DFT results

## LaLuTe3 in Cmcm
GGA-PBE results
formation energy from the elements: -1.46 eV atom⁻¹